First-principles data

According to r²SCAN+rVV10, MoTcBr7 (space group Cm) has a net spin moment of 0.0 μ_B/atom.

According to r²SCAN+U+rVV10, rhombohedral K3Cr4F12 (space group R-3, No. 148) has a net spin moment of 0.8 μ_B/atom.

At the r2SCAN meta-GGA level, Li3SbO4 (space group C2/m) shows a net spin moment of 0.0 μ_B/atom.

At the r2SCAN meta-GGA level, tetragonal caesium tetrafluoroaluminate (space group I4_1/a, No. 88) shows a net spin moment of 0.0 μ_B/atom.

At the r²SCAN+U+rVV10 level, monoclinic MnTaF8 (space group C2, No. 5) (remark: the magnetic order is undecided) shows a net spin moment of 0.0 μ_B/atom.

According to r2SCAN meta-GGA, monoclinic NaPdO2 (space group C2/m, No. 12) has a net spin moment of 0.0 μ_B/atom.

At the HSE06+D3 level, LiAuS (space group Cmcm) shows a net spin moment of 0.0 μ_B/atom.

According to DFT (PBE), orthorhombic YSc3O5 (space group Cmcm, No. 63) has a net spin moment of 0.0 μ_B/atom.

According to HSE06 hybrid DFT, hexagonal BaHgO2 (space group P6_3/mmc, No. 194) has a net spin moment of 0.0 μ_B/atom.

At the r²SCAN+D3 level, rhombohedral (H3O)MgF3·6H2O (space group R3, No. 146) shows a net spin moment of 0.0 μ_B/atom.

According to r²SCAN+U, trigonal cobaltous oxide (space group P-3m1, No. 164) (remark: the magnetic order is undecided) has a net spin moment of 0.1 μ_B/atom.

At the r2SCAN meta-GGA level, tetragonal LuTiGe (space group I4/mmm, No. 139) shows a net spin moment of 0.6 μ_B/atom.

At the r2SCAN meta-GGA level, orthorhombic VCr2B2 (space group Cmmm, No. 65) shows a net spin moment of 0.0 μ_B/atom.

According to r2SCAN meta-GGA, orthorhombic LiHgVO4 (space group Cmcm, No. 63) has a net spin moment of 0.0 μ_B/atom.

According to r²SCAN+D4, RhTe6I3 (space group R-3c) has a net spin moment of 0.0 μ_B/atom.

According to r2SCAN meta-GGA, orthorhombic NdPt3Si2 (space group Imma, No. 74) (remark: 4f moments left out) has a net spin moment of 0.0 μ_B/atom.